Calculated properties

Within r2SCAN+rVV10, C12H8CuN6O7 [C2/c] is found to have a second-order elastic constant C46 of -0.2 GPa.
Within r2SCAN+rVV10, triclinic GaSe2 [P-1] is found to have a second-order elastic constant C45 of -6.7 GPa, a second-order elastic constant C46 of -1.5 GPa and a second-order elastic constant C56 of -0.7 GPa.
orthorhombic AlMn3Rh4 [Pmmm] was studied in DFT (r2SCAN), where its second-order elastic constant C11 equals 295 GPa, its second-order elastic constant C12 equals 141 GPa, its second-order elastic constant C13 equals 138 GPa, its second-order elastic constant C22 equals 313 GPa, its second-order elastic constant C23 equals 95.3 GPa and its second-order elastic constant C33 equals 315 GPa.
tetragonal Cu9GeZn2 [P4/mmm] was studied in DFT (r2SCAN), where its second-order elastic constant C11 equals 190 GPa, its second-order elastic constant C12 equals 117 GPa, its second-order elastic constant C13 equals 136 GPa, its second-order elastic constant C33 equals 174 GPa, its second-order elastic constant C44 equals 84.6 GPa and its second-order elastic constant C66 equals 70.6 GPa.
monoclinic C5H10F2N2 [C2/c] was studied in r2SCAN+rVV10, where its second-order elastic constant C11 equals 15.8 GPa, its second-order elastic constant C12 equals 7.5 GPa, its second-order elastic constant C13 equals 11.3 GPa, its second-order elastic constant C22 equals 30.1 GPa, its second-order elastic constant C23 equals 4.9 GPa and its second-order elastic constant C33 equals 15.4 GPa.
Within r2SCAN+U, orthorhombic MgMo2O5 [Cmcm] is found to have a second-order elastic constant C11 of 327 GPa, a second-order elastic constant C12 of 153 GPa, a second-order elastic constant C13 of 99.9 GPa, a second-order elastic constant C22 of 271 GPa, a second-order elastic constant C23 of 102 GPa and a second-order elastic constant C33 of 230 GPa.
Within DFT (r2SCAN), La3Rh2Ge4 [C2/m] is found to have a second-order elastic constant C44 of 26.3 GPa, a second-order elastic constant C55 of 50.7 GPa, a second-order elastic constant C66 of 34.8 GPa, a second-order elastic constant C15 of -16.9 GPa, a second-order elastic constant C25 of -15.3 GPa and a second-order elastic constant C35 of -19.1 GPa.
triclinic As2CaO7Sr [P-1] was studied in DFT (r2SCAN), where its second-order elastic constant C11 equals 127 GPa, its second-order elastic constant C12 equals 30.0 GPa, its second-order elastic constant C13 equals 47.3 GPa, its second-order elastic constant C22 equals 133 GPa, its second-order elastic constant C23 equals 35.1 GPa and its second-order elastic constant C33 equals 116 GPa.
La4RuAu3 [Pm] was studied in DFT (r2SCAN), where its second-order elastic constant C44 equals 17.4 GPa, its second-order elastic constant C55 equals 18.8 GPa, its second-order elastic constant C66 equals 24.5 GPa, its second-order elastic constant C15 equals 2.6 GPa, its second-order elastic constant C25 equals 1.4 GPa and its second-order elastic constant C35 equals 1.5 GPa.
SrMg3Ga2 [C2/m] was studied in DFT (r2SCAN), where its second-order elastic constant C44 equals 30.7 GPa, its second-order elastic constant C55 equals 29.2 GPa, its second-order elastic constant C66 equals 37.1 GPa, its second-order elastic constant C15 equals -6.3 GPa, its second-order elastic constant C25 equals 1.3 GPa and its second-order elastic constant C35 equals 1.1 GPa.
monoclinic CaNiO8S2 [C2/m] was studied in r2SCAN+U, where its second-order elastic constant C11 equals 101 GPa, its second-order elastic constant C12 equals 39.5 GPa, its second-order elastic constant C13 equals 31.6 GPa, its second-order elastic constant C22 equals 186 GPa, its second-order elastic constant C23 equals 69.1 GPa and its second-order elastic constant C33 equals 109 GPa.
orthorhombic Ru6Si5Ti [Cmmm] was studied in DFT (r2SCAN), where its second-order elastic constant C44 equals 84.7 GPa, its second-order elastic constant C55 equals 87.2 GPa and its second-order elastic constant C66 equals 178 GPa.
tetragonal Ga6HfY [P4/mmm] was studied in DFT (r2SCAN), where its second-order elastic constant C11 equals 147 GPa, its second-order elastic constant C12 equals 60.7 GPa, its second-order elastic constant C13 equals 57.7 GPa, its second-order elastic constant C33 equals 145 GPa, its second-order elastic constant C44 equals 35.0 GPa and its second-order elastic constant C66 equals 35.8 GPa.
CoRh5Ga6 [Immm] was studied in DFT (r2SCAN), where its second-order elastic constant C11 equals 299 GPa, its second-order elastic constant C12 equals 170 GPa, its second-order elastic constant C13 equals 129 GPa, its second-order elastic constant C22 equals 269 GPa, its second-order elastic constant C23 equals 166 GPa and its second-order elastic constant C33 equals 295 GPa.
tetragonal Au2RuY3 [P4/mmm] was studied in DFT (r2SCAN), where its second-order elastic constant C11 equals 161 GPa, its second-order elastic constant C12 equals 71.2 GPa, its second-order elastic constant C13 equals 74.3 GPa, its second-order elastic constant C33 equals 153 GPa, its second-order elastic constant C44 equals 36.6 GPa and its second-order elastic constant C66 equals 35.8 GPa.
tetragonal Nb2Si2Y [I4/mmm] was studied in DFT (r2SCAN), where its second-order elastic constant C11 equals 161 GPa, its second-order elastic constant C12 equals 149 GPa, its second-order elastic constant C13 equals 85.2 GPa, its second-order elastic constant C33 equals 288 GPa, its second-order elastic constant C44 equals 94.7 GPa and its second-order elastic constant C66 equals 98.5 GPa.